Cu2S2Se2SiZn (C2, monoclinic), temperature: 300, mass of: S, mass: 79.0 by Boltzmann equation in r²SCAN, with S's mass set to 79 → off-diagonal share of the phonon thermal conductivity at room temperature from r2SCAN Boltzmann transport with one atomic species assigned a different mass 2.34 %, four-phonon contribution to the total scattering rate of heat-carrying phonons at room temperature with one element's mass modified (BTE, r2SCAN) 11.9 %, phonon mean free path at 50% cumulative lattice thermal conductivity at room temperature (BTE, r2SCAN, one element's mass changed) 140.1 nm, lattice thermal conductivity along the a axis at room temperature from the Boltzmann transport equation in r2SCAN with the atomic mass of one element changed 5.50 W/mK, r2SCAN lattice thermal conductivity κ_lat in the b direction at room temperature from the Boltzmann transport equation with one element's mass altered 5.51 W/mK, lattice thermal conductivity along the c axis at room temperature (BTE, r2SCAN, one element's mass modified) 5.55 W/mK
Cd2SeTe (R3m, rhombohedral) by HSE06 → calculated VBM–CBM gap 1.03 eV
MnFe4Si3 (Im-3m) by r²SCAN+DMFT at 600 K with a fixed double counting → T_vis of a 10 nm metal film from DMFT 19 %, band gap in the paramagnetic state (DMFT optics) 0.0 eV, DMFT optical spectral weight below 0.5 eV relative to band theory 41 %, DMFT absorption coefficient at 5000 nm 14.8 per μm, DMFT reflectance at 5000 nm 72 %, DMFT solar absorptance of a flat surface 45.9 %
BaPd2S4 (P21/m) by r²SCANh → ΔH_f -1.05 eV atom⁻¹